First-principles data

Calculations on the reaction Ru(acac)2(CO)2 → Ru(acac)2(CO)* + CO (Ru(acac)2(CO)2 = bis(acetylacetonato)dicarbonylruthenium) on methylated amorphous SiO2 (a model of SiOCH), with 2.8 Si-CH3 and 1.4 OH per nm² (1.45 nm² cell, gas at 10 Pa) with transition-state theory on r2SCAN+rVV10 (remark: this method missed its lab check on sticking probabilities; one patch of a glass that a learned potential made; the slab may have a lower form; with estimated vibrations) yield a log10(r_net / s⁻¹) per site at 150 °C, competing reactions neglected of -13.3, a log10(r_net / s⁻¹) per site at 250 °C, competing reactions neglected of -11.4, a log10(r_net / s⁻¹) per site at 350 °C, competing reactions neglected of -10.0 and a log10(r_net / s⁻¹) per site at 450 °C, competing reactions neglected of -9.0.